We ran r2SCAN meta-GGA on IrNi$_{9}$Cr$_{2}$ [P$\bar{1}$] and found that its nearest neighbours (Ni–Ni) is 2.46 Å, its nearest neighbours (Cr–Ni) is 2.47 Å and its nearest neighbours (Ni–Ir) is 2.51 Å.
We ran r2SCAN meta-GGA on RhV$_{2}$Zr$_{2}$ [I4/mmm] and found that its nearest neighbours (V–V) is 2.68 Å and its nearest neighbours (Zr–Rh) is 2.83 Å.
When Rh5Cu2GaB2 [P4/mbm] is calculated with r2SCAN meta-GGA, the interband ε2 (3 eV) is 13 and the interband ε2 (5 eV) is 7.5.
When Sn$_{2}$AgBa$_{2}$ [C2/m] is calculated with r2SCAN meta-GGA (remark: metallic, and in good metals electrons carry most of the heat), the bulk over shear modulus is 1.80, the longitudinal sound speed is 3.01 km/s, the transverse sound speed is 1.70 km/s, the mean sound speed is 1.89 km/s, the Debye temperature is 171 K and the minimum lattice thermal conductivity is 0.33 W/(m K).
When the Mössbauer signal from 237Np nuclei in NpBa$_{2}$K$_{3}$S$_{6}$ [C2/m] is calculated with r2SCAN+rVV10, the isomer shift against NpAl2 (Np) is -19 mm/s.
We ran r2SCAN meta-GGA on InY$_{2}$La [Imm2] and found that its electrons per atom (filled shells, In 5s) is 1.2, its band centre from the Fermi level (filled shells, In 5s) is -5.66 eV, its electrons per atom (filled shells, In 5p) is 2.3 and its band centre from the Fermi level (filled shells, In 5p) is -1.72 eV.
When GaZnNi$_{6}$ [P4/mmm] is calculated with r2SCAN meta-GGA, the states at the Fermi level per eV per atom of its element (Ni 3d) is 0.62, the states at the Fermi level per eV per atom of its element (Zn 3d) is 0.024, the states at the Fermi level per eV per atom of its element (Ga 4s) is 0.14 and the states at the Fermi level per eV per atom of its element (Ga 4p) is 0.14.
When CrCaKF$_{6}$ [P$\bar{3}$1c] is calculated with r2SCAN+U, the field gradient Vzz (K) is -0.53 ×10²¹ V/m², the field gradient's asymmetry (K) is 0.00, the quadrupole coupling size (K) is 0.767 MHz, the highest NQR line (K) is 0.383 MHz, the field gradient Vzz (Ca) is 3.24 ×10²¹ V/m² and the field gradient's asymmetry (Ca) is 0.00.